amorphous oxide of Ga and Zn in the atomic ratio 1:1, O atom (bonded to 1 Ga and 2 Zn; 2.71 Å from the defect) at an O vacancy with one H 2.2 Å away (charge -1; as H on metal; the missing O was bonded to 2 Ga and 2 Zn; the metals nearest to the vacant site are Ga at 1.4 Å, Ga at 1.6 Å, Zn at 2.1 Å, Zn at 2.6 Å and Zn at 2.7 Å) | r²SCAN (remark: such values missed their lab check; a learned potential made the glass; metals trap two of the electrons) | quadrupole coupling C_Q of ¹⁷O 4.92 MHz | field-gradient asymmetry η 0.48
am-Ga<sub>2</sub>O<sub>3</sub>, O atom (bonded to 3 Ga; 2.68 Å from the defect) at interstitial H (charge -1; as H on metal; nearest metals Ga at 1.7 Å, Ga at 1.9 Å, Ga at 2.8 Å, Ga at 3.2 Å and Ga at 3.3 Å) | HSE06 on r2SCAN geometries (remark: such values missed their lab check; a learned potential made the glass; usually not the lowest form at this charge) | quadrupole coupling C_Q of ¹⁷O 4.87 MHz
amorphous In2O3, O atom (bonded to 4 In; 2.77 Å from the defect) at interstitial H (charge +1; as a hydroxyl; nearest metals In at 2.5 Å, In at 2.6 Å, In at 2.6 Å, In at 3.0 Å and In at 3.4 Å) | HSE06 on r2SCAN geometries (remark: such values missed their lab check; a learned potential made the glass) | quadrupole coupling C_Q of ¹⁷O 4.60 MHz
a-InGaZnO<sub>4</sub> cooled at a rate of 3 × 10¹² K/s, O atom (bonded to 2 In, 1 Ga and 1 Zn; 2.74 Å from the defect) at an O vacancy holding one H (charge -1; as H on metal; the missing O was bonded to 1 In, 1 Ga and 1 Zn; nearest metals Ga at 1.6 Å, In at 1.9 Å, Zn at 1.9 Å, Ga at 3.2 Å and In at 3.5 Å) | LAK on r2SCAN geometries (remark: such values missed their lab check; a learned potential made the glass; metals trap two of the electrons, and in HSE06 such forms are almost never as stable as charge +1; includes a lasting rearrangement of the glass) | quadrupole coupling C_Q of ¹⁷O 2.17 MHz
amorphous Ga-Zn oxide (Ga:Zn = 1:2), O atom (bonded to 4 Zn; 3.83 Å from the defect) at interstitial H (charge +1; as a hydroxyl; nearest metals Ga at 2.4 Å, Zn at 2.4 Å, Zn at 2.5 Å, Zn at 2.9 Å and Zn at 3.0 Å) | LAK on r2SCAN geometries (remark: such values missed their lab check; a learned potential made the glass; includes a lasting rearrangement of the glass) | quadrupole coupling C_Q of ¹⁷O 1.50 MHz
amorphous oxide of In and Zn in the atomic ratio 5:1, O atom (bonded to 3 In; 3.75 Å from the defect) at interstitial H (charge -1; as H on metal; nearest metals In at 1.8 Å, In at 2.1 Å, In at 2.8 Å, In at 3.1 Å and In at 3.2 Å) | LAK on r2SCAN geometries (remark: such values missed their lab check; a learned potential made the glass; usually not the lowest form at this charge) | quadrupole coupling C_Q of ¹⁷O 4.41 MHz
amorphous InGaZnO_x (In/Ga/Zn molar ratio 3/2/1), O atom (bonded to 3 In and 1 Zn at 1.95 to 2.22 Å), melt-quench model no. 8, without defects | r²SCAN (remark: such values missed their lab check; a learned potential made the glass) | quadrupole coupling C_Q of ¹⁷O 2.14 MHz | field-gradient asymmetry η 0.27
amorphous oxide of In and Zn in the atomic ratio 1:3, O atom (bonded to 1 In and 3 Zn; to 2 In and 2 Zn without the defect; 3.86 Å from the defect) at interstitial H (charge -1; as a hydroxyl; nearest metals Zn at 2.4 Å, Zn at 2.9 Å, In at 2.9 Å, Zn at 2.9 Å and In at 3.0 Å) | HSE06 on r2SCAN geometries (remark: such values missed their lab check; a learned potential made the glass; it may ionize in a larger cell; metals trap two of the electrons, and in HSE06 such forms are almost never as stable as charge +1; includes a lasting rearrangement of the glass; the sign means little, as η is near 1) | quadrupole coupling C_Q of ¹⁷O 3.28 MHz
amorphous oxide of Ga and Zn in the atomic ratio 5:1, O atom (bonded to 3 Ga at 1.87 to 1.94 Å), melt-quench model no. 8, without defects | HSE06 on r2SCAN geometries (remark: such values missed their lab check; a learned potential made the glass) | quadrupole coupling C_Q of ¹⁷O 7.30 MHz
amorphous oxide of In and Zn in the atomic ratio 1:2, O atom (bonded to 1 In and 3 Zn at 1.91 to 2.12 Å) (the lower in coupling of 2 such), melt-quench model no. 7, without defects | HSE06 on r2SCAN geometries (remark: such values missed their lab check; a learned potential made the glass) | quadrupole coupling C_Q of ¹⁷O 3.01 MHz
amorphous Ga-Zn oxide (Ga:Zn = 2:1), O atom (bonded to 2 Ga and 1 Zn; 2.71 Å from the defect) at interstitial H (charge +1; as a hydroxyl; nearest metals Ga at 2.3 Å, Ga at 2.4 Å, Ga at 2.6 Å, Ga at 3.3 Å and Ga at 3.3 Å) | HSE06 on r2SCAN geometries (remark: such values missed their lab check; a learned potential made the glass; the sign means little, as η is near 1) | quadrupole coupling C_Q of ¹⁷O -4.25 MHz
amorphous InGaZnO_x (In/Ga/Zn molar ratio 4/1/1), O atom (bonded to 3 In and 1 Zn at 2.01 to 2.20 Å), melt-quench model no. 5, without defects | HSE06 on r2SCAN geometries (remark: such values missed their lab check; a learned potential made the glass; the sign means little, as η is near 1) | quadrupole coupling C_Q of ¹⁷O -1.80 MHz